{"compound": "BaAg2O2", "space_group": "I4_1/amd", "method": "r²SCAN", "ρ [g/cm³]": 6.90, "energy relative to the most stable decomposition products [meV per atom]": 17, "cohesion energy [eV/atom]": 3.97}
{"compound": "Mg5TeSe4", "space_group": "Immm", "method": "diffusion Monte Carlo on cohesion (with LDA's fixed nodes)", "diffusion Monte Carlo cohesive energy [eV/atom]": 3.46}
{"compound": "Ti2Ge3", "space_group": "Cmce", "method": "r²SCAN", "incompressibility [GPa]": 117}
{"compound": "Hf2Ta2Al3", "space_group": "P6/mmm", "system": "(10-12) surface plane", "method": "r²SCAN", "specific surface energy [J/m2]": 2.36}
{"compound": "CaY2Te2Se2", "space_group": "P2/m", "method": "r²SCAN", "volume [Å³/atom]": 31.8}
{"compound": "CsVOF3", "space_group": "Pbam", "method": "HSE06", "calculated direct band gap [eV]": 4.34}
{"compound": "V6NiGa", "space_group": "Pm-3", "system": "(312) surface plane", "method": "r²SCAN", "E_vac − EF [eV]": 3.92}
{"compound": "ordered Sr0.5Ca0.5Al2O4", "space_group": "Imm2", "method": "derived from diffusion Monte Carlo on cohesion (with LDA's fixed nodes) and from the RPA on formation and cohesion (on r2SCAN's orbitals)", "RPA underbinding in the cohesive energy [eV/atom]": 0.32}
{"compound": "Bi2Au4O5", "space_group": "Pnna", "method": "HSE06", "calculated electronic band gap [eV]": 1.84}
{"compound": "wurtzite magnesium telluride", "system": "(10-10) surface plane", "method": "r²SCAN", "specific surface energy [J/m2]": 0.35}
{"compound": "Mg8PdPt2", "space_group": "Immm", "method": "r²SCAN", "incompressibility [GPa]": 75}
{"compound": "CdCr2SeS3", "space_group": "Imm2", "method": "HSE06", "calculated electronic band gap [eV]": 1.73}